Q: What does rev-vdW-DF2 give for the reaction Mo(cyclo[CCHCHCHCH])(Cp)* → Mo(Cp)* + cyclo[CCHCHCHCH]* on Mo(111)?
A: The Mo-C bond length in the transition state (breaking bond) is 2.65 Å, the TS imaginary mode frequency with a frozen slab (absolute value) is 120 cm⁻¹, the net adsorbate charge at the transition state from Bader analysis is -1.62 e and the ZPE correction to E_a,fwd is -0.07 eV.

Q: What does rev-vdW-DF2 give for the reaction Mo(CO)6* → Mo(CO)5* + CO* on Si-terminated hexagonal MoSi2(10-11)?
A: The Mo-C bond length in the transition state (breaking bond) is 2.21 Å, the TS imaginary mode frequency with a frozen slab (absolute value) is 55 cm⁻¹, the net adsorbate charge at the transition state from Bader analysis is -0.20 e and the ZPE correction to E_a,fwd is -0.03 eV.